First-principles data

Crystal & Symmetry & Functional & Remark & Al₄Co–Al₄Ni mixing energy (Cmmm endmembers as reference) [meV atom⁻¹] \\
\hline
intermetallic Al₁₂Co₂Ni & C2/m & DFT-PBEsol & doubtful: the cell and its end members may not have kept one structure & 24.18 \\